{"formula": "CdZnS2", "sg": "P3m1, #156", "case": "keeping the CdZnSe2 lattice", "xc": "PBEsol", "average nearest-neighbor distance ⟨dNN⟩ [Å]": 2.482, "mean distance between the sulfur site and the 4 closest atoms [Å]": 2.542}
{"formula": "Si2VMo2N5", "sg": "R3m, #160", "case": "uniaxial ε_[0001] = +1.5%, ε⊥ = 0", "xc": "PBEsol", "average nearest-neighbor distance ⟨dNN⟩ [Å]": 1.984, "shortest V–X distance (X in the first shell) [Å]": 2.068, "maximum first-shell bond length around vanadium [Å]": 2.248}
{"formula": "PtAgCu2", "sg": "P2/m, #10", "case": "+2% (001) biaxial strain, out-of-plane dimension fixed", "xc": "PBEsol", "average nearest-neighbor distance ⟨dNN⟩ [Å]": 2.662, "shortest Pt–X distance (X in the first shell) [Å]": 2.662, "maximum first-shell bond length around platinum [Å]": 2.820}
{"formula": "Ti2Mo2C3", "sg": "R3m, #160", "case": "+2% (0001) biaxial strain, out-of-plane dimension fixed", "xc": "PBEsol", "average nearest-neighbor distance ⟨dNN⟩ [Å]": 2.133, "shortest Mo–X distance (X in the first shell) [Å]": 2.157, "maximum first-shell bond length around molybdenum [Å]": 2.232}
{"formula": "BiSb3Se6", "sg": "R3m", "case": "-4.5% biaxial strain in the (0001) plane, other dimensions held", "xc": "PBE+D3(BJ)", "average nearest-neighbor distance ⟨dNN⟩ [Å]": 2.798, "shortest Sb–X distance (X in the first shell) [Å]": 2.754, "maximum first-shell bond length around antimony [Å]": 2.919}
{"formula": "InGaS2", "sg": "P-6m2, #187", "case": "keeping the InGaSe2 lattice", "xc": "PBE+D3(BJ)", "average nearest-neighbor distance ⟨dNN⟩ [Å]": 2.493, "mean distance between the sulfur site and the 3 closest atoms [Å]": 2.493}
{"formula": "MgCdSe2", "sg": "R-3m, #166", "case": "keeping the MgZnSe2 lattice", "xc": "PBEsol", "average nearest-neighbor distance ⟨dNN⟩ [Å]": 2.664, "mean distance between the cadmium site and the 6 closest atoms [Å]": 2.724}
{"formula": "zinc-blende ZnS", "sg": "F-43m", "case": "+3% shear strain between [110] and [001]", "xc": "PBEsol", "average nearest-neighbor distance ⟨dNN⟩ [Å]": 2.312, "shortest Zn–X distance (X in the first shell) [Å]": 2.312, "maximum first-shell bond length around zinc [Å]": 2.330}
{"formula": "Ga6P4SbAs", "sg": "Pm, #6", "case": "-3.6% (001) biaxial strain, out-of-plane dimension fixed", "xc": "PBEsol", "average nearest-neighbor distance ⟨dNN⟩ [Å]": 2.327, "shortest Sb–X distance (X in the first shell) [Å]": 2.494, "maximum first-shell bond length around antimony [Å]": 2.555}
{"formula": "CaPd2P2", "sg": "I4/mmm, #139", "case": "+3% (001) biaxial strain, out-of-plane dimension fixed", "xc": "PBEsol", "average nearest-neighbor distance ⟨dNN⟩ [Å]": 2.523, "shortest P–X distance (X in the first shell) [Å]": 2.226, "maximum first-shell bond length around phosphorus [Å]": 2.482}
{"formula": "TaWMoN3", "sg": "R3, #146", "case": "+1.5% (0001) biaxial strain, out-of-plane dimension fixed", "xc": "PBE", "average nearest-neighbor distance ⟨dNN⟩ [Å]": 2.216, "shortest N–X distance (X in the first shell) [Å]": 2.211, "maximum first-shell bond length around nitrogen [Å]": 2.236}
{"formula": "Sb2Se3 (antimony selenide)", "case": "freestanding sheet, ε_biax = -1% in plane", "xc": "PBE", "average nearest-neighbor distance ⟨dNN⟩ [Å]": 2.701, "thickness t measured between outermost atomic centres [Å]": 5.984, "shortest Sb–X distance (X in the first shell) [Å]": 2.617, "maximum first-shell bond length around antimony [Å]": 3.069}
{"formula": "BaSi2", "sg": "P4132", "case": "on the lattice of SrSi2", "xc": "PBEsol", "average nearest-neighbor distance ⟨dNN⟩ [Å]": 2.664, "mean distance between the barium site and the 8 closest atoms [Å]": 3.272}
{"formula": "HfVSi4", "sg": "Amm2, #38", "case": "sheared by +6.75% between the [100] and [010] axes", "xc": "PBE", "average nearest-neighbor distance ⟨dNN⟩ [Å]": 2.468, "shortest Si–X distance (X in the first shell) [Å]": 2.399, "maximum first-shell bond length around silicon [Å]": 2.986}
{"formula": "HfPtSe2Te2", "case": "freestanding sheet, ε_biax = -0.75% in plane", "xc": "LDA", "average nearest-neighbor distance ⟨dNN⟩ [Å]": 2.580, "thickness t measured between outermost atomic centres [Å]": 3.474, "shortest Te–X distance (X in the first shell) [Å]": 2.638, "maximum first-shell bond length around tellurium [Å]": 2.907}
{"formula": "W3MoO12", "sg": "Cmmm, #65", "case": "sheared by +2.25% between the [001] and [100] axes", "xc": "LDA", "average nearest-neighbor distance ⟨dNN⟩ [Å]": 1.891, "shortest W–X distance (X in the first shell) [Å]": 1.892, "maximum first-shell bond length around tungsten [Å]": 1.901}
{"formula": "CrPtS4", "sg": "P2/m, #10", "case": "+3% (100) biaxial strain, out-of-plane dimension fixed", "xc": "rVV10", "average nearest-neighbor distance ⟨dNN⟩ [Å]": 2.432, "shortest Cr–X distance (X in the first shell) [Å]": 2.426, "maximum first-shell bond length around chromium [Å]": 2.436}
{"formula": "InGaSSe", "sg": "P3m1", "case": "+3.6% biaxial strain in the (0001) plane, other dimensions held", "xc": "PBE+D3(BJ)", "average nearest-neighbor distance ⟨dNN⟩ [Å]": 2.546, "shortest In–X distance (X in the first shell) [Å]": 2.553, "maximum first-shell bond length around indium [Å]": 2.647}
{"formula": "InGaAlP3", "sg": "P3m1", "case": "+1.5% shear strain between [0001] and [11-20]", "xc": "PBE", "average nearest-neighbor distance ⟨dNN⟩ [Å]": 2.406, "shortest In–X distance (X in the first shell) [Å]": 2.504, "maximum first-shell bond length around indium [Å]": 2.578}
{"formula": "TaWCrAsP2", "sg": "Cm, #8", "case": "keeping the TaWMoAsP2 lattice", "xc": "LDA", "average nearest-neighbor distance ⟨dNN⟩ [Å]": 2.450, "mean distance between the chromium site and the 6 closest atoms [Å]": 2.426}
{"formula": "CdNi3O4", "sg": "Pm-3m, #221", "case": "uniaxial ε_[111] = +1%, ε⊥ = 0", "xc": "PBEsol", "average nearest-neighbor distance ⟨dNN⟩ [Å]": 2.155, "shortest Ni–X distance (X in the first shell) [Å]": 2.155, "maximum first-shell bond length around nickel [Å]": 2.155}
{"formula": "fcc copper", "xc": "PBE", "average nearest-neighbor distance ⟨dNN⟩ [Å]": 2.571, "a-axis length [Å]": 3.636, "mean distance between the copper site and the 12 closest atoms [Å]": 2.571, "experiment": "a = 3.61 Å (cubic)"}
{"formula": "RuCo2PtSi8", "sg": "R3m, #160", "case": "-3% (0001) biaxial strain, out-of-plane dimension fixed", "xc": "PBE", "average nearest-neighbor distance ⟨dNN⟩ [Å]": 2.300, "shortest Co–X distance (X in the first shell) [Å]": 2.206, "maximum first-shell bond length around cobalt [Å]": 2.306}
{"formula": "In4Se3S", "sg": "P3m1, #156", "xc": "r2SCAN+D3(BJ)", "average nearest-neighbor distance ⟨dNN⟩ [Å]": 2.614, "a-axis length [Å]": 3.984, "cell length c [Å]": 33.51, "mean distance between the indium site and the 4 closest atoms [Å]": 2.657}